DFT results

With r²SCAN + SOC, we obtain for electrons in the conduction band of Cu$_{2}$BaSiS$_{4}$ [I222] a Seebeck coefficient at 900 K (doping 1e+18 per cm³) of -564 μV/K, a Seebeck coefficient at 900 K (doping 1e+19 per cm³) of -368 μV/K, a Seebeck coefficient at 900 K (doping 1e+20 per cm³) of -191 μV/K and a Seebeck coefficient at 900 K (doping 1e+21 per cm³) of -78 μV/K.